DFT results

CsLiUSe₃ [Cmcm]
functional: r2SCAN+rVV10 shifted to the HSE06 gap
n_∞: 2.21
optical dielectric constant: 4.87
refractive index at a wavelength of 589 nm: 2.33
optical birefringence (λ → ∞): 0.192
Δn at 589 nm: 0.281
direct absorption onset at α = 1 μm⁻¹: 2.68 eV